Calculated properties

Calculations on ordered Hf$_{0.5}$Zr$_{0.5}$SiO$_4$ in I-4m2 ((110) biaxial strain, ε = +1%) with PET-OMat-S (machine-learned potential) yield a strain energy E$_s$ of 2.163 meV/atom and a mean in-plane stress σ$_∥$ (positive = tensile) of 3.108 GPa. Calculations on aluminum nitride in Fm-3m ((110) biaxial strain, ε = -1.5%) with GGA-PBE yield a strain energy E$_s$ of 8.321 meV/atom and a mean in-plane stress σ$_∥$ (positive = tensile) of -10.48 GPa.